intermetallic Ru3IrNi2 (space group P3m1, No. 156); DFT-PBEsol; incompressibility 304 GPa